Relaxed structures from a DFT study of the reaction O-AlMeCl* + O3 → O-AlCl(CH2-OOOH)* (oxidant's insertion; following O-H* + AlMe2Cl → O-AlMeCl* + CH4; the grafted Al is bonded to one O and two OH of the surface) on hydroxylated α-Al2O3(0001), with 15.3 bridging OH per nm²

They can include metastable forms and reference structures, such as a clean host or a free molecule. Learned potentials proposed many of the starting structures, and made any amorphous part.

A slab (Al50CClH23O87), relaxed in r2SCAN+rVV10 with the first 35 atoms held:
162
Lattice="12.5758 0 0 -6.2879 10.891 0 0 0 22.5" pbc="T T F"
Al 0.001 0 6
Al 8.085 1.556 6
Al 3.594 3.112 6
Al -0.897 4.668 6
Al 7.187 6.224 6
Al 2.696 7.78 6
Al -1.796 9.335 6
O 11.002 0.59 6.137
O 1.299 1.069 6.137
O 3.871 1.453 6.137
O 6.511 2.146 6.137
O 9.383 2.625 6.137
O -0.621 3.009 6.137
O 2.019 3.702 6.137
O 4.892 4.181 6.137
O 7.464 4.565 6.137
O -2.472 5.258 6.137
O 0.401 5.737 6.137
O 2.972 6.121 6.137
O 5.612 6.814 6.137
O -4.091 7.293 6.137
O -1.519 7.677 6.137
O 1.121 8.369 6.137
O 3.994 8.848 6.137
O 6.565 9.233 6.137
O -3.37 9.925 6.137
O -0.498 10.404 6.137
O 2.074 10.788 6.137
Al 5.39 1.038 7.002
Al 0.899 2.594 7.002
Al 8.984 4.149 7.002
Al 4.492 5.705 7.002
Al 0.001 7.261 7.002
Al -4.49 8.817 7.002
Al 3.594 10.373 7.002
Al 2.695 0.52 7.281
Al 10.781 2.076 7.282
Al 6.288 3.63 7.279
Al 1.796 5.185 7.281
Al -2.692 6.743 7.282
Al 5.39 8.301 7.28
Al 0.897 9.854 7.28
O 4.276 0.062 8.277
O 6.79 0.554 8.271
O 9.599 0.933 8.276
O -0.216 1.624 8.278
O 2.296 2.117 8.275
O 5.107 2.489 8.274
O 7.867 3.181 8.286
O 10.381 3.672 8.28
O 0.615 4.045 8.278
O 3.378 4.736 8.28
O 5.893 5.234 8.281
O 8.696 5.599 8.285
O -1.116 6.288 8.281
O 1.398 6.781 8.274
O 4.21 7.158 8.283
O 6.964 7.844 8.287
O -3.095 8.337 8.279
O -0.285 8.71 8.275
O 2.485 9.4 8.282
O 4.993 9.893 8.283
O -4.775 10.269 8.277
Al 8.088 1.546 9.146
Al 7.188 6.225 9.145
Al 2.689 7.777 9.143
Al 0.004 0.009 9.152
Al 3.593 3.106 9.154
Al -0.894 4.666 9.158
Al -1.793 9.331 9.153
Al 5.374 1.028 9.605
Al 0.901 2.602 9.618
Al 8.984 4.149 9.614
Al 4.475 5.709 9.608
Al -0.004 7.256 9.614
Al -4.485 8.828 9.61
Al 3.597 10.372 9.618
O 3.862 1.682 10.447
O 6.705 2.013 10.438
O 4.72 4.085 10.444
O 1.303 8.27 10.447
O 8.367 0.117 10.465
O 11.189 0.486 10.46
O 1.114 0.971 10.47
O 9.195 2.521 10.468
O -0.623 3.235 10.466
O 2.21 3.603 10.465
O 7.441 4.796 10.487
O -2.296 5.147 10.472
O 0.213 5.625 10.464
O 2.964 6.359 10.462
O 5.769 6.693 10.516
O 8.294 7.185 10.461
O -1.522 7.9 10.463
O 3.816 8.727 10.486
O 6.571 9.464 10.454
O -3.185 9.818 10.466
O -0.683 10.298 10.461
Al 6.281 3.575 11.311
Al 2.703 0.535 11.407
Al 10.784 2.078 11.394
Al 1.812 5.184 11.421
Al -2.686 6.744 11.395
Al 5.415 8.327 11.366
Al 0.898 9.854 11.391
Al 12.558 0.029 11.728
Al 8.069 1.576 11.724
Al 3.563 3.168 11.735
Al -0.911 4.691 11.732
Al 7.186 6.269 11.713
Al 2.649 7.785 11.701
Al -1.822 9.362 11.724
O 5.138 2.676 12.489
O 5.114 9.773 12.549
O 6.94 0.451 12.6
O 9.601 1.112 12.572
O -0.43 1.542 12.631
O 2.455 2.018 12.608
O 7.648 3.137 12.588
O -2.053 3.565 12.602
H 8.429 3.719 12.597
O 0.626 4.214 12.577
O 3.223 4.729 12.578
O 8.692 5.773 12.579
O -1.325 6.213 12.627
O 1.486 6.691 12.551
H -0.572 6.83 12.634
O 6.738 7.769 12.606
O -2.952 8.226 12.599
O -0.281 8.892 12.571
O 2.28 9.304 12.616
H 3.022 9.934 12.632
O -4.772 10.44 12.571
O -2.218 10.882 12.62
H 4.816 0.613 12.652
H 0.324 2.156 12.666
O 4.147 7.266 12.738
H 7.461 8.414 12.689
O 6.045 5.164 12.767
H 5.229 2.82 13.444
H 6.59 4.68 13.412
H 7.282 0.202 13.462
H 9.781 1.319 13.489
H 2.796 1.827 13.487
H -1.706 3.299 13.456
H 0.839 4.396 13.493
H 8.85 6.029 13.488
H 1.617 6.539 13.496
H 4.146 7.892 13.508
H -2.591 7.966 13.45
H -0.127 9.153 13.479
H 5.286 9.583 13.479
H -4.611 10.68 13.484
Al 4.413 5.551 13.562
O 4.462 8.627 14.942
Cl 4.429 3.82 15.131
O 4.924 6.404 15.159
O 5.321 7.74 15.357
H 0.532 6.282 15.517
C 1.608 6.345 15.61
H 2.088 7.315 15.625
H 2.188 5.467 15.86

A slab (Al50CClH23O87), relaxed in r2SCAN+rVV10 with the first 35 atoms held:
162
Lattice="12.5758 0 0 -6.2879 10.891 0 0 0 22.5" pbc="T T F"
Al 0.001 0 6
Al 8.085 1.556 6
Al 3.594 3.112 6
Al -0.897 4.668 6
Al 7.187 6.224 6
Al 2.696 7.78 6
Al -1.796 9.335 6
O 11.002 0.59 6.137
O 1.299 1.069 6.137
O 3.871 1.453 6.137
O 6.511 2.146 6.137
O 9.383 2.625 6.137
O -0.621 3.009 6.137
O 2.019 3.702 6.137
O 4.892 4.181 6.137
O 7.464 4.565 6.137
O -2.472 5.258 6.137
O 0.401 5.737 6.137
O 2.972 6.121 6.137
O 5.612 6.814 6.137
O -4.091 7.293 6.137
O -1.519 7.677 6.137
O 1.121 8.369 6.137
O 3.994 8.848 6.137
O 6.565 9.233 6.137
O -3.37 9.925 6.137
O -0.498 10.404 6.137
O 2.074 10.788 6.137
Al 5.39 1.038 7.002
Al 0.899 2.594 7.002
Al 8.984 4.149 7.002
Al 4.492 5.705 7.002
Al 0.001 7.261 7.002
Al -4.49 8.817 7.002
Al 3.594 10.373 7.002
Al 2.696 0.52 7.28
Al 10.781 2.076 7.282
Al 6.288 3.63 7.28
Al 1.796 5.185 7.282
Al -2.692 6.742 7.283
Al 5.391 8.301 7.279
Al 0.897 9.854 7.279
O 4.276 0.062 8.278
O 6.79 0.555 8.27
O 9.598 0.933 8.278
O -0.217 1.624 8.279
O 2.296 2.117 8.276
O 5.105 2.489 8.275
O 7.866 3.182 8.287
O 10.38 3.672 8.28
O 0.615 4.045 8.28
O 3.377 4.735 8.281
O 5.892 5.232 8.28
O 8.695 5.598 8.286
O -1.114 6.287 8.283
O 1.4 6.78 8.277
O 4.21 7.157 8.282
O 6.967 7.845 8.283
O -3.093 8.336 8.279
O -0.283 8.709 8.276
O 2.483 9.401 8.279
O 4.993 9.896 8.278
O -4.772 10.269 8.275
Al 0.005 0.008 9.147
Al 8.085 1.548 9.148
Al 7.186 6.227 9.149
Al 2.692 7.78 9.138
Al 3.592 3.107 9.156
Al -0.896 4.665 9.16
Al -1.79 9.33 9.153
Al 5.376 1.026 9.605
Al 0.899 2.602 9.619
Al 8.98 4.151 9.616
Al 4.479 5.707 9.607
Al -0.001 7.254 9.617
Al -4.481 8.824 9.607
Al 3.594 10.378 9.614
O 6.701 2.015 10.439
O 6.571 9.465 10.445
O 8.364 0.118 10.464
O 11.188 0.483 10.466
O 1.114 0.969 10.466
O 3.863 1.679 10.451
O 9.192 2.521 10.467
O -0.625 3.234 10.468
O 2.209 3.597 10.471
O 4.714 4.086 10.45
O 7.435 4.796 10.491
O -2.294 5.148 10.471
O 0.219 5.628 10.476
O 2.971 6.353 10.47
O 5.782 6.698 10.494
O 8.295 7.185 10.462
O -1.52 7.898 10.464
O 1.308 8.266 10.453
O 3.818 8.739 10.471
O -3.183 9.815 10.464
O -0.68 10.296 10.462
Al 6.274 3.577 11.315
Al 5.422 8.323 11.349
Al 2.702 0.525 11.401
Al 10.779 2.08 11.4
Al 1.816 5.176 11.433
Al -2.69 6.743 11.396
Al 0.903 9.857 11.395
Al 12.557 0.029 11.718
Al 8.064 1.585 11.728
Al 3.565 3.148 11.74
Al -0.914 4.692 11.734
Al 7.175 6.267 11.724
Al 2.661 7.794 11.687
Al -1.815 9.359 11.724
O 5.136 2.679 12.504
O 6.941 0.451 12.6
O 9.597 1.118 12.567
O -0.429 1.539 12.631
O 2.451 1.999 12.611
O 7.632 3.146 12.581
O -2.059 3.567 12.598
H 8.404 3.738 12.602
O 0.618 4.213 12.58
O 3.202 4.675 12.616
O 8.689 5.77 12.576
O -1.329 6.213 12.629
O 1.536 6.686 12.586
H -0.581 6.834 12.65
O 4.229 7.307 12.636
O 6.766 7.791 12.599
O -2.95 8.227 12.597
H 7.508 8.419 12.647
O -0.272 8.886 12.569
O 2.293 9.303 12.619
O 5.136 9.764 12.587
H 3.027 9.941 12.648
O -4.772 10.436 12.559
O -2.215 10.878 12.619
H 4.819 0.609 12.651
H 0.325 2.153 12.665
O 6.001 5.228 12.783
H 5.287 2.848 13.45
H 4.249 7.902 13.397
H 5.521 9.544 13.445
H 7.267 0.219 13.472
H 9.779 1.261 13.497
H 2.803 1.756 13.472
H -1.745 3.304 13.465
H 0.815 4.388 13.5
H 6.501 4.725 13.45
H 8.856 5.999 13.49
H 1.776 6.524 13.502
H -2.604 7.969 13.455
H -0.115 9.133 13.48
H -4.629 10.645 13.484
Al 4.319 5.55 13.623
H 2.971 7.474 14.974
O 10.576 0.138 15.172
Cl 5.058 3.951 15.208
C 3.619 6.619 15.206
O 6.341 10.338 15.16
O 11.802 0.398 15.363
H 4.501 7.012 15.726
H 3.109 5.967 15.917

A slab (Al50CClH23O87), relaxed in r2SCAN+rVV10 with the first 35 atoms held:
162
Lattice="12.5758 0 0 -6.2879 10.891 0 0 0 22.5" pbc="T T F"
Al 0.001 0 6
Al 8.085 1.556 6
Al 3.594 3.112 6
Al -0.897 4.668 6
Al 7.187 6.224 6
Al 2.696 7.78 6
Al -1.796 9.335 6
O 11.002 0.59 6.137
O 1.299 1.069 6.137
O 3.871 1.453 6.137
O 6.511 2.146 6.137
O 9.383 2.625 6.137
O -0.621 3.009 6.137
O 2.019 3.702 6.137
O 4.892 4.181 6.137
O 7.464 4.565 6.137
O -2.472 5.258 6.137
O 0.401 5.737 6.137
O 2.972 6.121 6.137
O 5.612 6.814 6.137
O -4.091 7.293 6.137
O -1.519 7.677 6.137
O 1.121 8.369 6.137
O 3.994 8.848 6.137
O 6.565 9.233 6.137
O -3.37 9.925 6.137
O -0.498 10.404 6.137
O 2.074 10.788 6.137
Al 5.39 1.038 7.002
Al 0.899 2.594 7.002
Al 8.984 4.149 7.002
Al 4.492 5.705 7.002
Al 0.001 7.261 7.002
Al -4.49 8.817 7.002
Al 3.594 10.373 7.002
Al 2.696 0.52 7.281
Al 10.781 2.077 7.283
Al 6.288 3.63 7.28
Al 1.796 5.185 7.282
Al -2.692 6.742 7.283
Al 5.391 8.301 7.279
Al 0.897 9.854 7.279
O 4.276 0.061 8.278
O 6.789 0.555 8.269
O 9.599 0.933 8.277
O -0.217 1.624 8.28
O 2.295 2.117 8.275
O 5.105 2.49 8.274
O 7.866 3.182 8.285
O 10.38 3.673 8.279
O 0.614 4.045 8.281
O 3.377 4.736 8.281
O 5.892 5.233 8.281
O 8.695 5.599 8.286
O -1.114 6.287 8.283
O 1.4 6.78 8.277
O 4.21 7.158 8.283
O 6.966 7.846 8.285
O -3.093 8.336 8.279
O -0.283 8.709 8.276
O 2.484 9.4 8.278
O 4.994 9.895 8.28
O -4.773 10.269 8.276
Al 0.005 0.008 9.149
Al 8.086 1.547 9.147
Al 7.187 6.226 9.149
Al 2.691 7.779 9.137
Al 3.591 3.106 9.154
Al -0.897 4.665 9.161
Al -1.789 9.33 9.154
Al 5.377 1.025 9.604
Al 0.896 2.603 9.62
Al 8.98 4.149 9.616
Al 4.479 5.708 9.607
Al -0.001 7.253 9.618
Al -4.481 8.824 9.607
Al 3.594 10.379 9.614
O 3.864 1.68 10.449
O 6.7 2.015 10.434
O 4.715 4.086 10.45
O 8.361 0.115 10.457
O 11.188 0.479 10.47
O 1.115 0.97 10.467
O 9.191 2.521 10.463
O -0.628 3.234 10.469
O 2.209 3.598 10.471
O 7.434 4.797 10.491
O -2.295 5.148 10.471
O 0.218 5.627 10.476
O 2.971 6.354 10.47
O 5.781 6.7 10.496
O 8.295 7.185 10.463
O -1.519 7.898 10.465
O 1.308 8.267 10.453
O 3.822 8.741 10.475
O 6.575 9.467 10.452
O -3.183 9.815 10.466
O -0.681 10.295 10.462
Al 6.276 3.574 11.311
Al 5.424 8.326 11.346
Al 2.705 0.526 11.396
Al 10.773 2.077 11.41
Al 1.814 5.176 11.433
Al -2.689 6.741 11.395
Al 0.901 9.859 11.4
Al -0.019 0.039 11.723
Al 8.064 1.579 11.724
Al 3.566 3.15 11.737
Al -0.918 4.688 11.737
Al 7.175 6.265 11.724
Al 2.66 7.795 11.684
Al -1.814 9.357 11.725
O 5.136 2.683 12.503
O 6.943 0.449 12.597
O 9.596 1.112 12.558
O -0.428 1.545 12.63
O 2.457 1.999 12.612
O 7.632 3.143 12.579
O 10.51 3.567 12.599
H 8.408 3.73 12.601
O 0.618 4.213 12.58
O 3.201 4.675 12.614
O 8.689 5.769 12.574
O -1.33 6.212 12.629
O 1.535 6.688 12.583
O 4.23 7.305 12.638
O 6.771 7.793 12.604
O -2.951 8.226 12.598
H 7.524 8.409 12.638
O -0.274 8.887 12.575
O 2.295 9.301 12.617
O 5.148 9.762 12.608
O -4.772 10.44 12.57
O -2.215 10.878 12.619
H 4.826 0.602 12.653
H 0.318 2.166 12.666
H -0.583 6.834 12.651
H 3.01 9.959 12.653
O 6.001 5.232 12.788
H 5.294 2.843 13.448
H 4.234 7.908 13.393
H 5.591 9.507 13.423
H 7.292 0.254 13.474
H 9.723 1.272 13.5
H 2.827 1.763 13.467
H -1.774 3.295 13.473
H 0.813 4.378 13.502
H 6.501 4.723 13.45
H 8.863 5.984 13.49
H 1.759 6.53 13.503
H -2.597 7.964 13.451
H -0.114 9.163 13.478
H -4.6 10.704 13.474
Al 4.317 5.554 13.615
H 2.976 7.484 14.967
Cl 5.058 3.965 15.215
C 3.575 6.596 15.207
O 8.056 0.172 15.422
O 9.737 1.557 15.441
H 2.983 5.925 15.832
H 4.422 6.916 15.821
O 8.868 0.884 16.089

A slab (Al50CClH23O87, net moment 0.1 μB), relaxed in r2SCAN+rVV10 with the first 35 atoms held:
162
Lattice="12.5758 0 0 -6.2879 10.891 0 0 0 22.5" pbc="T T F"
Al 0.001 0 6
Al 8.085 1.556 6
Al 3.594 3.112 6
Al -0.897 4.668 6
Al 7.187 6.224 6
Al 2.696 7.78 6
Al -1.796 9.335 6
O 11.002 0.59 6.137
O 1.299 1.069 6.137
O 3.871 1.453 6.137
O 6.511 2.146 6.137
O 9.383 2.625 6.137
O -0.621 3.009 6.137
O 2.019 3.702 6.137
O 4.892 4.181 6.137
O 7.464 4.565 6.137
O -2.472 5.258 6.137
O 0.401 5.737 6.137
O 2.972 6.121 6.137
O 5.612 6.814 6.137
O -4.091 7.293 6.137
O -1.519 7.677 6.137
O 1.121 8.369 6.137
O 3.994 8.848 6.137
O 6.565 9.233 6.137
O -3.37 9.925 6.137
O -0.498 10.404 6.137
O 2.074 10.788 6.137
Al 5.39 1.038 7.002
Al 0.899 2.594 7.002
Al 8.984 4.149 7.002
Al 4.492 5.705 7.002
Al 0.001 7.261 7.002
Al -4.49 8.817 7.002
Al 3.594 10.373 7.002
Al 2.696 0.52 7.28
Al 10.781 2.076 7.282
Al 6.288 3.63 7.281
Al 1.797 5.185 7.282
Al -2.693 6.742 7.282
Al 5.391 8.301 7.279
Al 0.897 9.854 7.279
O 4.277 0.061 8.277
O 6.791 0.554 8.271
O 9.599 0.933 8.279
O -0.217 1.624 8.28
O 2.296 2.117 8.275
O 5.106 2.489 8.274
O 7.866 3.181 8.287
O 10.38 3.672 8.279
O 0.614 4.046 8.28
O 3.377 4.735 8.28
O 5.892 5.233 8.28
O 8.694 5.598 8.287
O -1.114 6.287 8.281
O 1.4 6.78 8.276
O 4.21 7.158 8.282
O 6.966 7.846 8.284
O -3.094 8.336 8.278
O -0.283 8.709 8.276
O 2.483 9.401 8.279
O 4.994 9.897 8.28
O -4.773 10.27 8.275
Al 0.006 0.008 9.15
Al 8.086 1.548 9.149
Al 2.693 7.779 9.138
Al 3.593 3.107 9.154
Al -0.898 4.666 9.155
Al 7.184 6.227 9.153
Al -1.791 9.329 9.154
Al 5.377 1.024 9.605
Al 0.9 2.602 9.618
Al 8.978 4.152 9.617
Al 4.481 5.707 9.608
Al -0.002 7.256 9.615
Al -4.483 8.824 9.607
Al 3.595 10.378 9.614
O 3.864 1.678 10.448
O 6.702 2.013 10.439
O 4.716 4.084 10.448
O 8.366 0.119 10.467
O 11.186 0.481 10.473
O 1.113 0.971 10.467
O 9.194 2.522 10.469
O -0.625 3.234 10.466
O 2.21 3.597 10.468
O 7.433 4.794 10.493
O -2.291 5.148 10.467
O 0.222 5.629 10.475
O 2.972 6.354 10.467
O 5.783 6.697 10.496
O 8.291 7.183 10.46
O -1.523 7.897 10.458
O 1.309 8.266 10.452
O 3.82 8.743 10.473
O 6.572 9.467 10.452
O -3.184 9.816 10.461
O -0.681 10.293 10.462
Al 6.274 3.575 11.318
Al 2.704 0.526 11.395
Al 10.779 2.081 11.4
Al 1.823 5.176 11.434
Al -2.698 6.746 11.391
Al 5.421 8.321 11.352
Al 0.901 9.855 11.395
Al -0.018 0.035 11.724
Al 8.063 1.582 11.728
Al 3.567 3.149 11.737
Al -0.909 4.687 11.723
Al 7.175 6.261 11.736
Al 2.664 7.793 11.686
Al -1.82 9.353 11.727
O 5.136 2.676 12.502
O 6.938 0.447 12.596
O 9.598 1.115 12.578
O -0.43 1.546 12.63
O 2.455 1.998 12.61
O 7.634 3.143 12.582
O -2.055 3.573 12.601
H 8.4 3.742 12.599
O 0.62 4.212 12.577
O 3.202 4.671 12.611
O 8.698 5.769 12.568
O -1.311 6.221 12.606
O 1.541 6.686 12.59
H -0.575 6.859 12.627
O 4.234 7.308 12.624
O 6.773 7.794 12.603
O -2.956 8.224 12.586
H 7.534 8.401 12.636
O -0.272 8.878 12.561
O 2.293 9.303 12.619
O 5.147 9.766 12.61
H 3.022 9.947 12.645
O -4.771 10.441 12.567
O -2.217 10.877 12.617
H 4.82 0.605 12.652
H 0.321 2.163 12.664
O 5.999 5.228 12.793
H 5.282 2.849 13.45
H 4.232 7.882 13.401
H 5.587 9.498 13.423
H 7.253 0.199 13.468
H 9.77 1.341 13.492
H 2.824 1.765 13.467
H -1.726 3.326 13.469
H 0.835 4.372 13.496
H 6.494 4.726 13.465
H 8.915 5.946 13.486
H 1.802 6.526 13.501
H -2.646 7.975 13.464
H -0.116 9.068 13.486
H -4.591 10.689 13.474
Al 4.307 5.54 13.641
H 2.958 7.482 14.987
O -2.297 5.543 15.124
O -1.443 7.525 15.1
Cl 5.053 3.923 15.205
C 3.561 6.585 15.189
O -1.377 6.323 15.498
H 2.965 5.922 15.823
H 4.39 6.908 15.83

A slab (Al50CClH23O87), relaxed in r2SCAN+rVV10 with the first 35 atoms held:
162
Lattice="12.5758 0 0 -6.2879 10.891 0 0 0 22.5" pbc="T T F"
Al 0.001 0 6
Al 8.085 1.556 6
Al 3.594 3.112 6
Al -0.897 4.668 6
Al 7.187 6.224 6
Al 2.696 7.78 6
Al -1.796 9.335 6
O 11.002 0.59 6.137
O 1.299 1.069 6.137
O 3.871 1.453 6.137
O 6.511 2.146 6.137
O 9.383 2.625 6.137
O -0.621 3.009 6.137
O 2.019 3.702 6.137
O 4.892 4.181 6.137
O 7.464 4.565 6.137
O -2.472 5.258 6.137
O 0.401 5.737 6.137
O 2.972 6.121 6.137
O 5.612 6.814 6.137
O -4.091 7.293 6.137
O -1.519 7.677 6.137
O 1.121 8.369 6.137
O 3.994 8.848 6.137
O 6.565 9.233 6.137
O -3.37 9.925 6.137
O -0.498 10.404 6.137
O 2.074 10.788 6.137
Al 5.39 1.038 7.002
Al 0.899 2.594 7.002
Al 8.984 4.149 7.002
Al 4.492 5.705 7.002
Al 0.001 7.261 7.002
Al -4.49 8.817 7.002
Al 3.594 10.373 7.002
Al 2.693 0.52 7.281
Al 10.782 2.075 7.283
Al 6.289 3.631 7.277
Al 1.797 5.185 7.283
Al -2.691 6.742 7.284
Al 5.392 8.301 7.281
Al 0.897 9.855 7.277
O 4.271 0.064 8.277
O 6.786 0.558 8.271
O 9.596 0.932 8.274
O -0.212 1.621 8.281
O 2.299 2.112 8.278
O 5.102 2.49 8.277
O 7.867 3.181 8.283
O 10.384 3.671 8.28
O 0.619 4.044 8.281
O 3.38 4.733 8.278
O 5.894 5.231 8.278
O 8.7 5.598 8.282
O -1.11 6.287 8.285
O 1.399 6.789 8.279
O 4.212 7.158 8.28
O 6.968 7.845 8.285
O -3.092 8.336 8.277
O -0.282 8.712 8.282
O 2.478 9.402 8.273
O 4.991 9.894 8.278
O -4.777 10.265 8.283
Al 8.088 1.551 9.147
Al 7.191 6.226 9.145
Al 2.696 7.789 9.136
Al -1.801 9.329 9.147
Al -0.001 0.001 9.163
Al 3.587 3.109 9.157
Al -0.889 4.663 9.162
Al 5.373 1.034 9.594
Al 0.898 2.586 9.622
Al 8.995 4.144 9.612
Al 4.489 5.715 9.599
Al 0.011 7.258 9.621
Al -4.503 8.825 9.621
Al 3.599 10.38 9.608
O 6.694 2.024 10.434
O 2.949 6.335 10.432
O -0.703 10.3 10.449
O 8.352 0.107 10.451
O 11.189 0.49 10.456
O 1.124 0.959 10.475
O 3.878 1.673 10.471
O 9.193 2.512 10.463
O -0.619 3.231 10.471
O 2.218 3.578 10.469
O 4.723 4.09 10.456
O 7.458 4.804 10.474
O -2.282 5.142 10.47
O 0.226 5.626 10.475
O 5.797 6.691 10.495
O 8.316 7.187 10.459
O -1.508 7.894 10.472
O 1.309 8.281 10.492
O 3.796 8.745 10.464
O 6.552 9.453 10.476
O -3.186 9.804 10.472
Al 6.303 3.603 11.288
Al 2.708 0.511 11.411
Al 10.779 2.068 11.425
Al 1.814 5.159 11.407
Al -2.671 6.726 11.398
Al 0.854 9.908 11.36
Al 5.374 8.301 11.45
Al 12.556 0.018 11.736
Al 8.062 1.575 11.728
Al 3.591 3.128 11.746
Al -0.906 4.674 11.74
Al 7.216 6.294 11.709
Al 2.713 7.745 11.675
Al -1.818 9.318 11.718
H 3.209 9.943 12.534
O 6.92 0.474 12.603
O 9.59 1.126 12.551
O -0.415 1.54 12.628
O 2.491 1.984 12.629
O 5.169 2.829 12.595
O 7.651 3.158 12.564
O -2.057 3.565 12.597
H 8.446 3.719 12.586
O 0.639 4.21 12.572
O 3.213 4.677 12.58
O 8.711 5.763 12.568
O -1.307 6.202 12.63
O 1.546 6.701 12.597
O 4.206 7.341 12.582
O 6.775 7.782 12.619
O -2.93 8.198 12.61
O -0.241 8.927 12.596
O 2.4 9.366 12.609
O 5.081 9.811 12.558
O -4.764 10.43 12.577
O -2.202 10.833 12.636
H 4.932 0.415 12.654
H 0.332 2.158 12.657
O 6.054 5.213 12.749
H -0.552 6.813 12.66
H 7.486 8.441 12.682
H 5.584 2.041 12.96
Al 4.386 5.757 13.234
H 6.509 4.638 13.386
H 9.577 0.994 13.511
H 2.85 1.728 13.482
H -1.801 3.265 13.472
H 0.841 4.349 13.496
H 8.869 6.001 13.482
H 1.746 6.492 13.512
H -2.572 7.94 13.462
H -0.178 9.306 13.477
H 5.087 9.642 13.509
H -4.645 10.645 13.502
H 7.365 0.314 13.568
H 2.182 9.345 13.636
O 8.144 0.182 14.76
H 4.3 8.227 15.009
O 1.874 9.618 15.009
O 4.184 9.172 15.202
Cl 4.266 5.863 15.382
C 2.962 9.329 15.873
H 2.684 8.399 16.379
H 3.045 10.165 16.564

A slab (Al50CClH23O87), relaxed in r2SCAN+rVV10 with the first 35 atoms held:
162
Lattice="12.5758 0 0 -6.2879 10.891 0 0 0 22.5" pbc="T T F"
Al 0.001 0 6
Al 8.085 1.556 6
Al 3.594 3.112 6
Al -0.897 4.668 6
Al 7.187 6.224 6
Al 2.696 7.78 6
Al -1.796 9.335 6
O 11.002 0.59 6.137
O 1.299 1.069 6.137
O 3.871 1.453 6.137
O 6.511 2.146 6.137
O 9.383 2.625 6.137
O -0.621 3.009 6.137
O 2.019 3.702 6.137
O 4.892 4.181 6.137
O 7.464 4.565 6.137
O -2.472 5.258 6.137
O 0.401 5.737 6.137
O 2.972 6.121 6.137
O 5.612 6.814 6.137
O -4.091 7.293 6.137
O -1.519 7.677 6.137
O 1.121 8.369 6.137
O 3.994 8.848 6.137
O 6.565 9.233 6.137
O -3.37 9.925 6.137
O -0.498 10.404 6.137
O 2.074 10.788 6.137
Al 5.39 1.038 7.002
Al 0.899 2.594 7.002
Al 8.984 4.149 7.002
Al 4.492 5.705 7.002
Al 0.001 7.261 7.002
Al -4.49 8.817 7.002
Al 3.594 10.373 7.002
Al 2.696 0.52 7.28
Al 10.781 2.076 7.283
Al 6.288 3.629 7.281
Al 1.796 5.185 7.28
Al -2.692 6.742 7.281
Al 5.39 8.301 7.279
Al 0.897 9.854 7.281
O 4.276 0.062 8.279
O 6.791 0.555 8.274
O 9.599 0.934 8.281
O -0.218 1.622 8.28
O 2.296 2.114 8.274
O 5.106 2.488 8.274
O 7.866 3.182 8.289
O 10.379 3.673 8.28
O 0.613 4.042 8.274
O 3.378 4.735 8.278
O 5.892 5.234 8.281
O 8.695 5.599 8.286
O -1.118 6.288 8.277
O 1.399 6.779 8.273
O 4.211 7.16 8.28
O 6.967 7.846 8.286
O -3.094 8.337 8.28
O -0.285 8.71 8.274
O 2.488 9.402 8.282
O 4.994 9.894 8.285
O -4.773 10.268 8.276
Al 7.187 6.226 9.146
Al 2.692 7.776 9.139
Al 0.006 0.008 9.15
Al 8.086 1.549 9.153
Al 3.591 3.107 9.152
Al -0.895 4.667 9.152
Al -1.791 9.33 9.156
Al 5.378 1.028 9.608
Al 0.897 2.6 9.617
Al 8.98 4.151 9.618
Al 4.479 5.705 9.606
Al -0.001 7.256 9.613
Al -4.48 8.826 9.606
Al 3.593 10.375 9.618
O 6.698 2.02 10.447
O 4.717 4.079 10.443
O 0.207 5.618 10.449
O 1.312 8.278 10.431
O 8.366 0.122 10.47
O 11.184 0.477 10.477
O 1.113 0.967 10.466
O 3.866 1.679 10.455
O 9.192 2.524 10.474
O -0.63 3.229 10.463
O 2.208 3.596 10.458
O 7.437 4.799 10.489
O -2.298 5.149 10.478
O 2.979 6.356 10.461
O 5.776 6.704 10.498
O 8.293 7.187 10.464
O -1.523 7.894 10.463
O 3.823 8.737 10.495
O 6.575 9.467 10.454
O -3.184 9.814 10.468
O -0.683 10.293 10.464
Al 6.27 3.588 11.329
Al 5.427 8.327 11.345
Al 2.702 0.524 11.4
Al 10.777 2.081 11.407
Al 1.805 5.179 11.424
Al -2.692 6.743 11.395
Al 0.901 9.857 11.395
Al -0.02 0.039 11.725
Al 8.061 1.587 11.734
Al 3.56 3.147 11.731
Al -0.902 4.677 11.72
Al 7.174 6.264 11.717
Al 2.638 7.781 11.691
Al -1.813 9.359 11.732
O 5.125 2.69 12.532
O 1.496 6.684 12.51
O 6.933 0.453 12.593
O 9.595 1.116 12.582
O -0.432 1.544 12.631
O 2.444 1.999 12.598
O 7.63 3.146 12.59
O -2.047 3.574 12.615
H 8.399 3.742 12.622
O 0.62 4.215 12.577
O 3.205 4.674 12.58
O 8.69 5.776 12.584
O -1.293 6.224 12.624
H -0.532 6.836 12.564
O 6.764 7.786 12.605
O -2.946 8.223 12.601
H 7.513 8.408 12.642
O -0.266 8.885 12.551
O 2.29 9.301 12.62
O 5.148 9.754 12.615
H 3.013 9.95 12.641
O -4.777 10.435 12.573
O -2.222 10.876 12.622
H 4.815 0.602 12.663
H 0.311 2.171 12.677
O 5.981 5.225 12.735
O 4.201 7.292 12.721
H 6.467 4.771 13.445
H 4.189 7.95 13.429
H 5.605 9.499 13.423
H 7.217 0.205 13.475
H 9.768 1.343 13.496
H 2.773 1.787 13.475
H 5.286 2.878 13.467
H -1.688 3.323 13.471
H 0.811 4.418 13.5
H 8.822 6.016 13.502
H 1.59 6.433 13.465
H -2.614 7.987 13.47
H -0.052 8.955 13.481
H -4.6 10.696 13.477
Al 4.263 5.564 13.606
H -0.888 5.812 14.344
O 1.964 5.82 14.852
H 2.955 7.607 14.974
Cl 5.111 4.249 15.249
O -0.556 5.473 15.208
C 3.019 6.529 15.21
O 0.396 6.398 15.584
H 3.421 6.331 16.207
